electron-capture-induced dissociation of vapor-phase Al(AsH3) into AsH3 and Al⁻ by ωB97M-V//ωB97X-D3(BJ) (remark: not checked against measurements) → thermochemical threshold at 0 K -0.17 eV
gas-phase dissociative ionization e⁻ + SnF4(OMe2) → SnF3(OMe2)⁺ + F + 2 e⁻ by B2GP-PLYP-D3(BJ)//ωB97X-D3(BJ) (remark: not checked against measurements) → thermochemical threshold at 0 K 12.41 eV
the gas-phase dissociative ionization e⁻ + Ta(OEt)4 → Ta(OEt)3⁺ + OEt + 2 e⁻ by PBE0-D3(BJ)//ωB97X-D3(BJ) (remark: not checked against measurements; a structure keeps a stray imaginary mode) → thermochemical threshold at 0 K 9.18 eV
neutral loss of C2H4 on electron ionization of gaseous HfCl4(C2H4) (products: HfCl4⁺ + C2H4 + 2 e⁻) by ωB97M-V//ωB97X-D3(BJ) (remark: not checked against measurements) → thermochemical threshold at 0 K 11.62 eV
gas-phase dissociative ionization e⁻ + SiHMe2Cl → SiMe2Cl + H⁺ + 2 e⁻ by CCSD(T)//ωB97X-D3(BJ) (remark: not checked against measurements) → thermochemical threshold at 0 K 17.59 eV
H-loss channel forming Si(O)H⁻ in DEA to gaseous Si(O)H2 by CCSD(T)//ωB97X-D3(BJ) (remark: not checked against measurements) → thermochemical threshold at 0 K 1.50 eV
polar dissociation of an isolated Ge(SH)2 molecule to Ge(SH)⁺ and SH⁻ by electron impact by B2GP-PLYP-D3(BJ)//ωB97X-D3(BJ) (remark: not checked against measurements) → thermochemical threshold at 0 K 8.38 eV
SiF3⁻ formation through loss of neutral SiH3 in DEA to gaseous Si(SiH3)F3 by B2GP-PLYP-D3(BJ)//ωB97X-D3(BJ) (remark: not checked against measurements) → thermochemical threshold at 0 K 1.19 eV